Calculated properties

1. oxygen interstitial (O_i) in a-InGaZnO4 quenched at a rate of 3 K/ps, at a site where it rests at charge 0 as a peroxide ion, with O bonded to Ga at 1.89 Å, Zn at 2.01 Å, Ga at 2.27 Å, and O bonded to Ga at 1.96 Å, Zn at 2.26 Å: HSE (remark: a learned potential made the glass; not checked against measurements, and a related check on crystals missed; one site in one model) (0/−2) charge transition level above the VBM 1.61 eV
2. Ge-I, Mo interstitial defect: G₀W₀@r²SCAN + r²SCAN relaxation energies (remark: an unsure finite-size correction; a lower state may be missing; spin-orbit coupling matters here, and is left out; less sure for a partly filled d or f shell; not converged with the cell's size; not checked against measurements) (+1/0) charge transition level above the VBM 0.42 eV
3. substitutional Zn on the Mo site in freestanding 2H-MoSe2 monolayer: r²SCAN+rVV10 with spin–orbit coupling (remark: such values missed their lab check) (+1/0) charge transition level above the VBM -0.09 eV, (+1/0) charge transition level below the CBM 1.55 eV, vacuum-referenced (+1/0) charge transition level -5.57 eV, (0/−1) charge transition level above the VBM 0.65 eV, (0/−1) charge transition level below the CBM 0.81 eV, vacuum-referenced (0/-1) charge transition level -4.83 eV
4. alpha-Si3N4 in P31c, Br on N's site, on the 6c site with 3 Si neighbours at a mean 1.73 Å: HSE (remark: the host's gap may be too narrow) (+2/0) charge transition level above the VBM 2.98 eV, (+2/0) charge transition level below the CBM 3.15 eV
5. B-Ta2O5 in C2/c, interstitial Pt: DD-RSH-CAM (remark: a lower state may be missing; spin-orbit coupling matters here, and is left out; less sure for a partly filled d or f shell; a charge may not be stable; the carriers may be the host's own; this method missed its lab check) (+5/+4) charge transition level above the VBM 1.02 eV, (+5/+4) charge transition level below the CBM 4.63 eV
6. Ga atom dissolved interstitially in amorphous Al2O3, energetically preferred site of each cell, arithmetic mean over cells: PBEsol on r²SCAN geometries (remark: not checked against measurements; a learned potential made the glass; this method may prefer other sites) (+3/+1) charge transition level above the VBM 1.44 eV
7. diamond cubic Si, Ce at a substitutional site: HSE (remark: not converged with the cell's size; less sure for a partly filled d or f shell; a charge may not be stable; not checked against measurements) (+1/0) charge transition level above the VBM 0.61 eV, (+1/0) charge transition level below the CBM 0.53 eV, (0/−1) charge transition level above the VBM 0.72 eV, (0/−1) charge transition level below the CBM 0.42 eV
8. O2 on S's site in free-standing monolayer 1T-HfS2: rev-vdW-DF2 (remark: the same atoms are lower as another defect; such values missed their lab check) (+2/0) charge transition level above the VBM -0.51 eV, (+2/0) charge transition level below the CBM 1.73 eV, vacuum-referenced (+2/0) charge transition level -7.03 eV
9. O adatom on free-standing monolayer h-BN: dielectric-dependent range-separated hybrid r²SCAN (remark: such values missed their lab check) (+1/0) charge transition level above the VBM -0.36 eV, vacuum-referenced (+1/0) charge transition level -8.20 eV, (0/−1) charge transition level above the VBM 4.30 eV, vacuum-referenced (0/-1) charge transition level -3.55 eV
10. HfZrO4 in Pc, C dopant on an O site paired with a H interstitial defect, ordered alloy, lowest-energy configuration for each charge state: DD-r²SCAN (remark: its two charges lie on unlike sites or axes; not checked against measurements) (+1/−1) charge transition level above the VBM 3.28 eV, pressure derivative of the (+1/-1) level position above the valence-band maximum 3 meV/GPa, rate of change with pressure of E_C − E_T for the (+1/-1) level 10 meV/GPa
11. bixbyite In2O3, S dopant on an O site, M_tot = 0 μ_B at q = +6, M_tot = 1 μ_B at q = +5: DD-r²SCAN (remark: it has rearranged away from the named sites; the same atoms are lower as another defect; one charge is never the lowest (negative U); an unsure charge correction) (+6/+5) charge transition level above the VBM 1.91 eV, (+6/+5) charge transition level below the CBM 1.61 eV
12. alpha-Ga2O3, As dopant on an O site: G₀W₀@r²SCAN + r²SCAN relaxation energies (remark: the host's gap may be too narrow; not converged with the cell's size; not checked against measurements) (+1/−1) charge transition level above the VBM 3.63 eV
13. N_Se substitution with a neighbouring V_Se on the far side of free-standing 1L 2H-WSe2: r²SCAN+rVV10 (remark: such values missed their lab check) (+1/0) charge transition level above the VBM 0.47 eV, (+1/0) charge transition level below the CBM 1.23 eV, vacuum-referenced (+1/0) charge transition level -4.88 eV, (0/−1) charge transition level above the VBM 1.41 eV, (0/−1) charge transition level below the CBM 0.29 eV, vacuum-referenced (0/-1) charge transition level -3.94 eV
14. monoclinic HfO2, C dopant on an O site paired with a Li interstitial defect, minimum-energy configuration at every charge state: DD-r²SCAN (remark: not checked against measurements) (0/−1) charge transition level above the VBM 3.40 eV, pressure derivative of the (0/-1) level position above the valence-band maximum 19 meV/GPa, rate of change with pressure of E_C − E_T for the (0/-1) level -12 meV/GPa
15. wurtzite BeO, B interstitial defect: r²SCAN with HSE06 band edges (remark: a lower state may be missing; an unsure finite-size correction; the host's gap may be too narrow) (−1/−3) charge transition level above the VBM 7.52 eV, (−1/−3) charge transition level below the CBM 2.04 eV
16. Cl_Se defect in a free-standing 1T-ZrSe2 monolayer: rev-vdW-DF2 (remark: a shallow level, mostly set by the cell's size; depends on the cell's size; such values missed their lab check) (+1/0) charge transition level above the VBM 0.30 eV, (+1/0) charge transition level below the CBM 0.15 eV, vacuum-referenced (+1/0) charge transition level -5.46 eV
17. GaAl7N8 in Cm, P dopant on a Ga site, chemically ordered alloy: r²SCAN with HSE06 band edges (remark: the host's gap may be too narrow) (+2/0) charge transition level above the VBM 4.03 eV, (+2/0) charge transition level below the CBM 1.20 eV
18. MgO in Fm-3m, C dopant on a Mg site: DD-RSH-CAM (remark: the host's gap may be too wide) (−2/−3) charge transition level above the VBM 8.05 eV, (−2/−3) charge transition level below the CBM 0.48 eV
19. zinc-blende GaAs, Au dopant on a Ga site: r²SCAN with HSE06 band edges (remark: spin-orbit coupling matters here, and is left out; less sure for a partly filled d or f shell) (−1/−2) charge transition level above the VBM 0.88 eV, (−1/−2) charge transition level below the CBM 0.48 eV
20. cubic CaF2, P dopant on a Ca site: G₀W₀@r²SCAN + r²SCAN relaxation energies (remark: an unsure finite-size correction; a charge may not be stable; the host's gap may be too narrow; not converged with the cell's size; not checked against measurements) (−2/−3) charge transition level above the VBM 9.28 eV, (−3/−4) charge transition level above the VBM 9.38 eV
21. hexagonal La2O3 in P-3m1, missing La atom, net spin moment: 1 μB for charge 0, 0 μB for charge -1, metastable defect configuration for charge 0: HSE (remark: the same atoms are lower as another defect; the host itself traps this carrier about as well) (0/−1) charge transition level above the VBM 0.67 eV, (0/−1) charge transition level below the CBM 4.57 eV
22. Si2ON2 in Cmc2_1, Ce dopant on a Si site: HSE (remark: less sure for a partly filled d or f shell; the host's gap may be too narrow; not checked against measurements) (+1/0) charge transition level above the VBM 0.45 eV, (+1/0) charge transition level below the CBM 6.15 eV, (0/−1) charge transition level above the VBM 3.41 eV, (0/−1) charge transition level below the CBM 3.18 eV, (−1/−3) charge transition level above the VBM 6.09 eV, (−1/−3) charge transition level below the CBM 0.51 eV
23. wurtzite AlN in P6_3mc, Bi dopant on an Al site: DD-RSH-CAM (remark: spin-orbit coupling matters here, and is left out; a charge may not be stable) (−3/−4) charge transition level above the VBM 6.35 eV, (−3/−4) charge transition level below the CBM 0.04 eV
24. zinc-blende ZnS in F-43m, missing S atom paired with a missing S atom, minimum-energy configuration at every charge state: DD-r²SCAN (remark: not checked against measurements) (+2/0) charge transition level above the VBM 1.95 eV, pressure derivative of the (+2/0) level position above the valence-band maximum -109 meV/GPa, rate of change with pressure of E_C − E_T for the (+2/0) level 170 meV/GPa
25. cubic SrTiO3 in Pm-3m, interstitial B: DD-RSH-CAM + a hydrogenic model with r²SCAN's band mass (remark: a lower state may be missing; this method missed its lab check) (+3/+2) charge transition level above the VBM 4.27 eV, (+3/+2) charge transition level below the CBM 0.00 eV, (+2/+1) charge transition level above the VBM 4.27 eV, (+2/+1) charge transition level below the CBM 0.00 eV, (+1/0) charge transition level above the VBM 4.27 eV, (+1/0) charge transition level below the CBM 0.00 eV
26. In adsorbed on free-standing single-layer InSe: r²SCAN+rVV10 (remark: depends on the cell's size; such values missed their lab check) (0/−1) charge transition level above the VBM 2.25 eV, (0/−1) charge transition level below the CBM -0.18 eV, vacuum-referenced (0/-1) charge transition level -4.02 eV
27. YAG (Y3Al5O12), Zn interstitial defect: HSE (remark: a lower state may be missing; the host's gap may be too narrow; this method missed its lab check) (+2/0) charge transition level above the VBM 5.41 eV, (+2/0) charge transition level below the CBM 0.88 eV
28. anatase TiO2, As dopant on an O site: r²SCAN with HSE06 band edges (remark: a charge may not be stable; the host's gap is unsure; this method missed its lab check) (+5/−1) charge transition level above the VBM 3.28 eV, (+5/−1) charge transition level below the CBM 0.35 eV
29. Al atom dissolved interstitially in amorphous Al2SiO5, energetically preferred site of each cell, arithmetic mean over cells: PBEsol on r²SCAN geometries (remark: not checked against measurements; a learned potential made the glass) (+1/0) charge transition level above the VBM 3.39 eV
30. zinc-blende InP in F-43m, C dopant on an In site: HSE (remark: a charge may not be stable; this method missed its lab check) (0/−1) charge transition level above the VBM 1.32 eV, (0/−1) charge transition level below the CBM 0.10 eV; vs experiment: InP (F-43m): defect level above the valence band = 0.04 eV (for C, acceptor), defect level above the valence band = 41.3 meV (for C, acceptor)
31. wurtzite ZnO, La dopant on a Zn site: DD-RSH-CAM + a hydrogenic model with r²SCAN's band mass (remark: less sure for a partly filled d or f shell; the host's gap may be too wide; this method missed its lab check) (+1/0) charge transition level above the VBM 3.91 eV, (+1/0) charge transition level below the CBM 0.03 eV
32. zinc-blende BP in F-43m, interstitial Si: HSE (remark: a lower state may be missing; a charge may not be stable; this method missed its lab check) (+2/+1) charge transition level above the VBM 0.76 eV, (+2/+1) charge transition level below the CBM 1.20 eV, (+1/0) charge transition level above the VBM 0.77 eV, (+1/0) charge transition level below the CBM 1.19 eV